HSE06@PBE gives the (110) surface of zinc-blende AlP [F-43m] (15.5 Å film) a calculated minimum direct energy gap of 2.417 eV. When bulk AlP (F-43m) is measured, the smallest direct gap is 3.6 eV (298 K, at zone centre). r2SCAN gives a (11-20)-oriented surface of ScInN2 [No. 156] (8.9 Å film) a specific surface energy of 1.6 J/m^2. HSE06@PBE gives a (001)-oriented surface of monoclinic indium tantalate (5.2 Å film) an electron affinity (EA) of 3.6 eV. PBE+D3(BJ) predicts that tantalum at the tungsten position (site 1 of 2) in W2MoReS8 [No. 25] (1 in 4) has a ΔE_sub of -2.2 eV. PBE predicts that the (110) surface of Co2FeAl [P4/mmm] (4.0 Å film) has a work function Φ of 4.7 eV. r2SCAN predicts that alpha-vanadia has a calculated E_g of 2.0 eV. Experimentally, it has a band gap of 2.3 eV. PBE+D3(BJ) gives a neutral vacant phosphorus site in Al2AsP [No. 156] (36-atom cell, from the pure elements) (remark: doubtful: it includes the strain energy of another functional's geometry) a ΔE_f of 4.4 eV. PBE predicts that a neutral vacant oxygen site (site 1 of 7) in Mg3Zn4O7 [No. 160] (42-atom cell) has an average outward displacement of the defect's nearest neighbors of -0.124 Å and a greatest distance moved by any host atom of 0.172 Å. PBEsol gives a neutral vacant carbon site in ZrHfCN [No. 123] (32-atom cell, from the pure elements) a ΔE_f of 1.5 eV. LDA predicts that Al substituting for Zn in ScZnInO4 [R3m] (1 in 4) (remark: doubtful) has a net spin magnetic moment per cell of 0.000 Bohr magnetons and a maximum spin magnetic moment on a single atom of 0.000 Bohr magnetons. PET-OMAD-S (machine-learned potential) predicts that a neutral Sn-on-S antisite (next to 2 Ge and 1 Si) in SnSiGe2S4Se4 [Pm] (24-atom cell, from the pure elements) (remark: doubtful: it includes the strain energy of another functional's geometry) has a ΔE_f of 0.4 eV. PBEsol gives Cd substituting for Li in Li2PbTa2O7 [I4/mmm] (1 in 4) a calculated widest DOS gap near the Fermi level E_F of 2.620 eV and a calculated HOMO-LUMO gap of 0.000 eV.